Simulation summary

formula  system  theory  remark  combined contribution of all aluminum atoms to the net spin magnetisation [electrons]  combined contribution of all germanium atoms to the net spin magnetisation [electrons]  combined contribution of all oxygen atoms to the net spin magnetisation [electrons]
alpha-Al2O3  Ge dopant on an Al site, 0 charge state, S = 1/2, symmetry close to C3  r2SCAN on HSE06 geometries  this charge is never the stable one  0.01  0.39  0.59